the reaction Al(CH3)2Br* → Al(CH3)2* + Br* on Al-terminated D023-ZrAl3(110) was studied in r²SCAN+rVV10//rev-vdW-DF2 (remark: this method puts whole depositions too far uphill), where its ΔE of reaction with adsorbates at infinite separation equals -0.02 eV.
Within transition-state theory with Eckart tunneling on PBE0-D3(BJ)//ωB97X-D3(BJ), the gas-phase ligand exchange IrCl(CO)3 + Al(C2H5)3 → Ir(C2H5)(CO)3 + Al(C2H5)2Cl (remark: not checked against measurements; overstated, as the saddle lies below the reactants) is found to have a log10 of the high-pressure-limit rate constant (cm³ molecule⁻¹ s⁻¹) at 100 °C of -10.8, a log10 of the high-pressure-limit rate constant (cm³ molecule⁻¹ s⁻¹) at 200 °C of -12.1, a log10 of the high-pressure-limit rate constant (cm³ molecule⁻¹ s⁻¹) at 300 °C of -12.8 and a log10 of the high-pressure-limit rate constant (cm³ molecule⁻¹ s⁻¹) at 400 °C of -13.4.
Within rev-vdW-DF2 on r²SCAN+rVV10 geometries, one N2 molecule in As2Se3 (amorphous) (in the limiting constriction of one cell, whose centre lies 2.17 Å from the nearest atom of the undistorted network, shortest contact 2.96 Å for N···As) (remark: not checked against measurements; a learned potential made the glass; one of the path's saddles is unconfirmed, so the barrier may be too low; a lower path may be missing; the top is approximate, as no saddle converged) is found to have an E_TS − E_gas for permeation (TS: highest point of the easiest path through the glass, gas: free-gas reference state) of 0.91 eV and a migration energy E_m (deepest site to the peak of the lowest-barrier path across the glass) of 0.94 eV.
wurtzite AlN with 8.33% Mg and 8.33% Zr on the cation sublattice ((0001)-oriented film at -2% biaxial strain, single Al40Mg4Zr4N48 special quasirandom structure, lowest unconstrained polarization-switching path found for 48 formula units) was studied in r²SCAN+rVV10 (remark: not checked against measurements), where its barrier height for polarization switching equals 89.7 meV per formula unit.
Within a mean-field microkinetic model on optB88-vdW//rev-vdW-DF2 (worse than guessing on published processes), thermal atomic layer deposition of TiSi on Si-terminated TiSi(210) (cell setting b < c < a) using Ti(N(CH3)2)4 followed by SiH4 and then H2 (doses: 10 Pa for 2 s then 100 Pa for 10 s then 100 Pa for 10 s, with 5 s purges) (remark: this model missed its lab check; growth from the precursor alone may be false; the model has no sink for the precursor's carbon, so any that stays limits growth; saturation is unsure, as dense layers rebuild the surface; self-limited growth, off the film's composition; the amount may depend on the film's assumed reach; the precursor alone deposits more if its residues can form a compound; growth that counts as self-limited may still rise with the dose) is found to have a net growth per cycle of silicon at a deposition temperature of 300 °C of 22 atoms/nm², a net growth per cycle of titanium at a deposition temperature of 300 °C of 11 atoms/nm², a net growth per cycle of silicon at a deposition temperature of 400 °C of 14 atoms/nm² and a net growth per cycle of titanium at a deposition temperature of 400 °C of 7.2 atoms/nm².
The band of the symmetric N-H stretch of weakly hydrogen-bonded NH2 bonded to Si (5 modes per cell) at the reacting site before the step Ru(dmbd)(CO)3 → Ru(dmbd)(CO)2* + CO (dmbd = 2,3-dimethylbutadiene) on (0001)-oriented β-Si3N4 with 6.0 NH2 and 6.0 NH surface species per nm² (1.5 nm² supercell) was studied in rev-vdW-DF2, where its d_avg of the bonds involved in the stretching mode equals 1.021 angstrom.
A primary knock-on tungsten atom in tungsten disulfide (WS2) (2H structure, 6-fold S coordination, 150 atoms per simulation cell, 0 K, r2SCAN+rVV10 lattice, initial velocity ≈3° from [0001] and 48° from one of the atom's outgoing bond vectors, along a line missing the S 4.7 Å ahead by 0.2 Å, single 15.7 eV recoil event) was studied in RPBE on r²SCAN geometries (remark: not checked against measurements; run without spin, though a magnetic state lies lower), where its excess energy of the relaxed damaged cell over the undamaged cell equals 8.22 eV.
Within r²SCAN+rVV10, the removal of one surface atom as SiF3(g) on initially bare 4H-SiC(11-20) slab + 22.4 F nm⁻² (surface unit cell of 1.07 nm²) (remark: not checked against measurements; a rebuilt layer, which a real surface needn't reach; an upper bound) is found to have an energy cost of removal at the easiest site found, with any ligands abstracted from the surface of 3.56 eV.
Within harmonic transition-state theory on RPBE//rev-vdW-DF2, the reaction Pt(CH3)3(Cp)* → Pt(CH3)2(Cp)* + CH3* on Si-terminated PtSi(011) (axes b < a < c) precovered with 3.8 CH3 per nm² (1.58 nm² surface supercell) (remark: the saddle is mainly another motion than the bond's breaking; may be too fast, as any rise to the separated fragments isn't counted) is found to have a log10 γ (reaction probability per gas-phase collision with the surface, no blocking by the layer, 300 °C) of -16.7.
Within ωB97M-V/C-PCM//B3LYP-D4, the aqueous cleavage of the Ge-Ge bond of GeH(OH)2-GeH3 (a cluster model of germanium) by acid hydrolysis with H3O⁺ (3 further explicit waters, etchant at 1 mol/L, direct path with no adduct) (remark: this method missed its lab check; probably too high, as the hydronium must stay beside the bond) is found to have a reactant-complex free energy at 25 °C, referenced to the free reactants of 33.6 kJ/mol, a ΔG‡ relative to separated reactants at 25 °C (TS1: Ge–O forming, Ge–Ge breaking, H transfer) of 214.3 kJ/mol, a Gibbs energy with respect to the infinitely separated reactants of the intermediate with the bond cleaved and a new group attached to the centre at 25 °C of 193.5 kJ/mol and a relative Gibbs energy of the post-reaction complex (25 °C, separated reactants as zero) of 38.9 kJ/mol.
Sb on Ga's site in CuAu-I ordered InGaAs2 (P-4m2) (net spin 0 μB at charge +2 and 1 μB at charge +1) was studied in DD-r²SCAN + one-dimensional multiphonon theory with HSE06 coupling (remark: such values missed their lab check badly, and real capture can be far faster), where its direct NMP electron capture cross section, 300 K, charge state +2 equals 5.4e-13 cm².
Ni(CH3C(O)CHC(CH2)O)(acac) adsorbed on Ni/Si-terminated NiSi(010) (axes b < a < c) (acac: acetylacetonate) was studied in optB88-vdW//rev-vdW-DF2 (remark: the same calculation in rev-vdW-DF2 missed its lab check), where its formation energy relative to Ni(s), CH4(g), H2O(g) and H2(g) equals 6.96 eV.
Within HISS, an O vacancy near the interface of monoclinic HfO2(001) on amorphous SiO2 (2.2 Å into the amorphous SiO2 from interface 1, total charge 0, reaction: among the atoms of Si-Si + NH3, a step that breaks Si-Si and N-H and forms Hf-O, Hf-N, Hf-O, Si-O and Si-H) (remark: one path at one site in one model; not checked against measurements) is found to have an IS energy referenced to the separated reactants, neutral site and gas-phase NH3 of -0.30 eV and a FS energy referenced to the separated reactants, neutral site and gas-phase NH3 of -2.88 eV.
A surface Ta atom (bonded to 5 O, and to Cl of the adsorbate; 1.9 Å below the adsorbate-free surface's top heavy atom) beside reacted SiH2Cl2 (split into ClH2Si (on O) and Cl (on Ta)) on a-Ta2O5 functionalized with OH at 4.7 groups/nm² (at a coverage of 0.79/nm²) was studied in HSE06 ΔSCF on r²SCAN+rVV10 geometries (remark: its lab check passed, but had no case like this; one small patch, and a learned potential made the glass; the surface is metastable, as it has a lower form; its calibration, in a metal, may not carry over; other products may be lower; less sure for a transition metal in a compound), where its Ta 4f7/2 core ionization energy (relative to the vacuum level of the surface with no adsorbate, calibrated using one experimental peak) equals 31.03 eV.
Ta on Hf's site next to a vacancy of O in HfZrO4 (Pc) (an ordered alloy, in its lowest form at each charge) was studied in HSE06 (remark: not checked against measurements), where its min eig(P_ij), elastic dipole tensor, q = +1, E_F − E_VBM = 0 (positive for expansion) equals -10.6 eV, its median eigenvalue of P_ij for q = +1 and E_F = E_v (positive = lattice expansion) equals -8.6 eV and its P_max(q = +1, E_F = E_VBM), largest eigenvalue of the elastic dipole tensor (positive = expansion) equals -2.7 eV.
In2O3 (cubic, Ia-3) with a substitutional S content of 4.8×10²⁰/cm³ (1.04% of O lattice sites) (periodic dopants in the neutral charge state, lattice vectors of the r2SCAN-relaxed undoped host, spin-orbit effects omitted) was studied in LAK on r²SCAN geometries (remark: not checked against measurements), where its theoretical mean in-gap impurity-band position ⟨E_IB⟩ − E_VBM equals 0.29 eV, its theoretical offset from the valence band maximum to the bottom of the in-gap dopant band equals 0.20 eV, its theoretical top of the impurity band in the band gap, measured from the valence band maximum equals 0.39 eV, its in-gap impurity band (IB) occupancy equals 100 %, its S-projected weight of the in-gap impurity band equals 22 % and its weight of the in-gap impurity band on the neighbors of S equals 7 %.
An S atom (bonded to O and 2 Cl) of intact adsorbed SOCl2 on a-HfO2 functionalized with OH at 6.7 groups/nm² (at a coverage of 0.84/nm²) was studied in r²SCAN+rVV10 (remark: one small patch, and a learned potential made the glass; at best metastable, as a reacted form is lower), where its interatomic distance between bonded S and O atoms equals 1.45 angstrom, its distance from S to its nearest bonded Cl neighbour equals 2.11 angstrom, its distance from S to its farthest bonded Cl neighbor equals 2.16 angstrom and its vertical distance above the highest heavy atom of the adsorbate-free surface equals -1.1 angstrom.
Within r²SCAN+rVV10 with HSE06 band edges, vanadium (V, which isn't a vacancy) on Al's site in GaAlSb2 (P-4m2) (an ordered alloy, in the growth that favours it most, with chemical potentials relative to the elements of -0.36 eV for V and -0.36 eV for Al) (remark: not checked against measurements) is found to have a formation energy at the VBM for charge state 0 of 1.28 eV, a formation energy at the VBM for charge state -1 of 2.26 eV and a ΔH_f (E_F = E_VBM + E_g/2) of 1.28 eV.
The complex formed by substitutional Al and interstitial C in carbon (C) (Fd-3m) (charge 0, spin 1/2, about C1 symmetry, nucleus: C with 4 C at 1.42 to 1.57 Å and 1 Al at 2.24 Å, 2.2 Å from the atom with the most spin) was studied in PBEsol on HSE06 geometries, where its A_iso(¹³C) equals 57.5 MHz, its dipolar ¹³C hyperfine coupling constant T (A∥ = a_iso + 2T) equals 4.39 MHz and its N↑ − N↓ in the atom's Voronoi cell equals 0.033 electrons.
Within optB88-vdW//rev-vdW-DF2, AlI adsorbed on the Cl-precovered (6.9 nm⁻²), Al/Rh-terminated RhAl(110) surface (1.01 nm² surface supercell) (remark: the same calculation in rev-vdW-DF2 missed its lab check on clean surfaces; an adsorbed state may be short-lived) is found to have an adsorbate binding energy (negative = attractive) of -3.22 eV and a change in adsorbate binding energy from the clean surface (positive = weakened, negative = strengthened) of -0.18 eV.
O_i diffusion in rhenium (Re) (P6_3/mmc) (along the fastest direction [001], p(O2) = 1 bar, assuming a dilute solution and no compound formation) was studied in RPBE + harmonic transition-state theory on rescaled r²SCAN geometries and vibrations (remark: the same calculation in r2SCAN missed its lab check on diffusivities; reaching this path from the most stable site may cost more), where its log₁₀[Φ/(atoms m⁻¹ s⁻¹)] at 100 °C equals -5.1, its log₁₀[Φ/(atoms m⁻¹ s⁻¹)] at 400 °C equals 5.0 and its log₁₀[Φ/(atoms m⁻¹ s⁻¹)] at 800 °C equals 9.7.
Within r²SCAN molecular dynamics, the recoil ejection of Cu from the surface of initially bare Cu(100), then modified (added Cl: 7.9 per nm²) (kick along the outward normal to the Cu atom, which has 8 Cu-Cu and 2 Cu-Cl bonds to the surface and lies 1.66 Å below the highest atom, 1.01 nm² cell at 0 K, one trajectory after a recoil of 6.237 eV, the departing fragment being the kicked atoms with any ligands that hung on them, less any that have broken away) is found to have a restoring force on the departing fragment at 13.53 fs of 2.20 eV/Å, a restoring force on the departing fragment at 24.96 fs of 2.28 eV/Å, a restoring force on the departing fragment at 40.33 fs of 0.53 eV/Å, a restoring force on the departing fragment at 53.88 fs of 0.74 eV/Å, a restoring force on the departing fragment at 70.95 fs of 1.12 eV/Å and a restoring force on the departing fragment at 89.69 fs of 1.39 eV/Å.
Within r2SCAN, cubic SrTiO3 (Pm-3m) with H on 1.23% of the O sites (6.2×10²⁰ cm⁻³) (periodic array of neutral dopants, at the undoped r2SCAN lattice, no spin-orbit coupling) (remark: the same calculation in HSE06 missed its lab check) is found to have a theoretical energy gap change of the dopant-free host with an equal number of excess electrons in a homogeneous neutralizing background of 0.052 eV, a m*_e,opt of the undoped host at matched carrier density with jellium compensation of 0.717 m₀ and an unscreened ω_p of the jellium-compensated pristine host at equal electron concentration of 1.09 eV.
Within r2SCAN, InGaZnO4 (space group R3m) doped with 1.4×10²¹ cm⁻³ La on 11.1% of the In sites (Ga/Zn layer-ordered crystal, periodic neutral dopants, pristine r2SCAN cell, no SOC) (remark: the same calculation in HSE06 missed its lab check) is found to have a theoretical shift in bandgap energy from the undoped to the doped crystal (host-like band edges) of 0.159 eV.